Compound; Symmetry; System; Method; Remark; Result
TiRh3; Pm-3m, cubic; -; r²SCAN + SOC; not checked against measurements; "electron-phonon coupling constant λ 0.424; transport electron-phonon coupling constant λ_tr 0.435; logarithmic average phonon energy ω_log 20.5 meV"
HfO2; P21/c, monoclinic; baddeleyite, a < b < c, β = 100°, uniaxial tensile stress along [101]; PBEsol; not checked against measurements; engineering tensile strain at the peak stress 6.2 %
low-density non-crystalline InGaZnO4 (mass density 4.75 g/cm³); -; O atom (bonded to 2 Ga and 1 Zn at 1.85 to 2.08 Å), no defects, quench #6; r2SCAN; "such values missed their lab check; a learned potential made the glass"; "quadrupole coupling C_Q of ¹⁷O 4.85 MHz; field-gradient asymmetry η 0.57"
OH-terminated α-cristobalite SiO2(101) bearing 4.9 single Si–OH groups per square nanometer; -; "C atom (in C5H14InO; bonded to H, O and 2 C) of reacted InMe2(OiPr) (turned into C5H14InO (with H from the slab, on O)), θ = 0.61 nm⁻²"; r²SCAN+rVV10; other products may be lower; "bond length C-H 1.09 Å; bond length C-O 1.46 Å; shortest bond length C-C 1.51 Å; longest bond length C-C 1.52 Å; height above the adsorbate-free surface's top heavy atom 2.3 Å"
the reaction cyclo[CH(O)CHCHCHCHCH]* → cyclo[CCHCHCH(O)CHCH]* + H* on Mo(110); -; -; r²SCAN+rVV10//rev-vdW-DF2; not checked against measurements; reaction energy (each species adsorbed separately) 0.04 eV
clean Ru(0001) surface; -; "reaction PhPO3H2 → C6H6O3P* + H* (by O-H scission; PhPO3H2 = phenylphosphonic acid), surface cell area 1.01 nm², p = 10 Pa"; transition-state theory on optB88-vdW//r²SCAN+rVV10; r2SCAN+rVV10 missed its lab check on sticking probabilities; "Arrhenius activation energy of the reaction from the adsorbed state (250 °C) 0.15 eV; log10 of the rate constant of the reaction from the adsorbed state in s⁻¹ (250 °C) 11.2; log10 of the reverse rate constant in s⁻¹ (250 °C) 0.6; log10 of the reaction probability per collision (250 °C) 0.0"
the gas-phase dissociative ionization e⁻ + Ni(CO)3(OH2) → Ni(CO)2(OH2) + CO⁺ + 2 e⁻; -; -; ωB97M-V//ωB97X-D3(BJ); not checked against measurements; thermochemical threshold energy at 0 K 15.18 eV
gas-phase dissociation SbH2(NHMe) → SbH(NHMe) + H; -; -; CCSD(T)//ωB97X-D3(BJ); not checked against measurements; bond dissociation energy at 0 K 2.71 eV
W_2 on F-terminated TiN(111), F filling every site of the next N layer; -; prior to any reaction with the substrate; PBEsol; "the same calculation in r2SCAN+rVV10 missed its lab check; rests on an intact structure that is metastable against reacting with the surface; an idealized termination; the flat form isn't level"; energy of the heaped or upright form less the flat-lying form -0.01 eV
single Pt atom on freestanding 1T-HfS2 monolayer with one S vacancy in the top S layer; -; -; RPBE on r²SCAN+rVV10 geometries; the same calculation in r2SCAN+rVV10 missed its lab check; "binding energy (at its deepest site, against the free atom, positive if bound) 6.16 eV; energy relative to the free atom (at the transition state for passing through) -3.01 eV; energy relative to an adatom on the pristine sheet (at its deepest site) -2.57 eV; energy relative to an adatom on the pristine sheet (at the transition state for passing through) 0.58 eV"
CF2* dissociation to CF* + F* at the (111) surface of rhodium; -; -; harmonic transition-state theory on optB88-vdW//rev-vdW-DF2; the same calculation in rev-vdW-DF2 missed its lab check on barriers; "log10 of the forward rate constant in s⁻¹ (200 °C) 9.2; log10 of the forward rate constant in s⁻¹ (300 °C) 9.8; log10 of the forward rate constant in s⁻¹ (400 °C) 10.3; log10 of the backward rate constant in s⁻¹ (300 °C, per site at unit coverages) 3.6"
neutral Li atom interacting with a neutral As atom in vacuum; -; lowest unrestricted SCF solution located; scalar-relativistic r²SCAN; -; "net number of unpaired spins (0.1 Å apart) 0.00; net number of unpaired spins (0.125 Å apart) 0.00; net number of unpaired spins (0.15 Å apart) 0.00; net number of unpaired spins (0.2 Å apart) 0.00; net number of unpaired spins (0.25 Å apart) 0.00; net number of unpaired spins (0.3 Å apart) 0.00"
gaseous RuHCl3⁻; -; doublet, anion of: trichlorohydridoruthenium; ωB97X-D3(BJ); a ground state's spin is unsure; largest Cl-Ru-H angle 99 degrees
gaseous FSO3H⁺; -; doublet, cation of: fluorosulfonic acid; ωB97X-D3(BJ); -; "S-F distance 1.489 Å; shortest S-O bond length 1.444 Å; longest S-O bond length 1.507 Å; O-H bond length 0.983 Å"
bare Cu(111) surface; -; ordered monolayer of the thiol C6HF5S (R-SH → RS* + ½ H2, R = pentafluorophenyl), 3.04 × 10¹⁴ molecules/cm², 1 per cell; rev-vdW-DF2; "this kind of calculation missed its lab check; without the metal adatoms that real thiolates bind; such tilts were far too large"; tilt of the tails from the surface normal 47 degrees
Si(111) whose top-layer Si atoms each carry one H; -; "etch step Cl2(g) → Cl (on a further Si) + Cl (on a further Si), with the surface's Si-Si and Si-Si parted (the first reaction of Cl2 near the Si-Si back bond of (*Si)SiCl3; once the site has reacted with 2 HCl), 1.15 nm^2 surface supercell"; RPBE//r²SCAN+rVV10; "r2SCAN+rVV10 missed its lab check on barriers; another bond may react more easily"; "activation barrier (from the adsorbed state) 0.95 eV; transition-state energy (relative to the separated reactants) 1.10 eV; reverse barrier 1.12 eV; overall barrier (largest rise from any state to a later one) 1.10 eV"